According to rev-vdW-DF2, an ordered monolayer of the alcohol C8H18O (R-OH → RO* + H*, R = octyl, H* on a surface anion) on clean (101̄0) facet of GaN (4.06 molecules per nm², 2 per cell) (remark: this kind of calculation missed its lab check) has a monolayer thickness (top atom of the uncoated surface to top atom of the molecules, excluding H) of 8.7 angstrom. At the rev-vdW-DF2 level, an ordered monolayer of the carboxylic acid C3H6O2 (R-COOH → RCOO* + ½ H2, R = ethyl) on clean (110) facet of RuAl (3.19 molecules per nm², 2 per cell) (remark: this kind of calculation missed its lab check; r2SCAN+rVV10's magnetism here may be an artefact) shows a monolayer thickness (top atom of the uncoated surface to top atom of the molecules, excluding H) of 4.6 angstrom. According to rev-vdW-DF2, an ordered monolayer of the carboxylic acid C3H6O2 (R-COOH → RCOO* + ½ H2, R = ethyl) on Ir(111) (clean surface) (3.93 molecules per nm², 1 per cell) (remark: this kind of calculation missed its lab check) has a monolayer thickness (top atom of the uncoated surface to top atom of the molecules, excluding H) of 4.3 angstrom. According to rev-vdW-DF2, an ordered monolayer of C6H6O (R-OH → RO* + ½ H2, R = phenyl) on bare Ni(111) (3.85 molecules per nm², 2 per cell) (remark: this kind of calculation missed its lab check; a ring has leant over, and binds through its carbons) has a monolayer thickness (top atom of the uncoated surface to top atom of the molecules, excluding H) of 3.8 angstrom. According to rev-vdW-DF2, an ordered monolayer of the silanetriol C12H28O3Si (O-H* + R-Si(OH)3 → O-Si(OH)2R* + H2O, R = dodecyl) on hydroxylated monoclinic ZrO2(-111), with 4.5 bridging OH per nm² (4.51 molecules per nm², 2 per cell) (remark: this kind of calculation missed its lab check; the silanes aren't cross-linked; includes a rearrangement of the surface) has a monolayer thickness (top atom of the uncoated surface to top atom of the molecules, excluding H) of 13.6 angstrom. At the rev-vdW-DF2 level, an ordered monolayer of the carboxylic acid C13H26O2 (R-COOH → RCOO* + ½ H2, R = dodecyl) on Pt(111) (clean surface) (3.75 molecules per nm², 1 per cell) (remark: this kind of calculation missed its lab check) shows a monolayer thickness (top atom of the uncoated surface to top atom of the molecules, excluding H) of 12.6 angstrom. According to rev-vdW-DF2, an ordered monolayer of the aminosilane C12H29NSi (O-H* + R-SiMe2(NMe2) → O-SiMe2R* + HNMe2, R = octyl) on OH-terminated 4H-SiC(0001), one OH per outermost Si atom (3.05 molecules per nm², 1 per cell) (remark: this kind of calculation missed its lab check; on the hexagonally stacked one of this polytype's two terraces) has a monolayer thickness (top atom of the uncoated surface to top atom of the molecules, excluding H) of 9.2 angstrom. According to rev-vdW-DF2, an ordered monolayer of the carboxylic acid C7HF5O2 (R-COOH → RCOO* + H*, R = pentafluorophenyl, H* on a surface anion) on clean anatase TiO₂(101) surface (2.07 molecules per nm², 2 per cell) (remark: this kind of calculation missed its lab check) has a monolayer thickness (top atom of the uncoated surface to top atom of the molecules, excluding H) of 5.2 angstrom.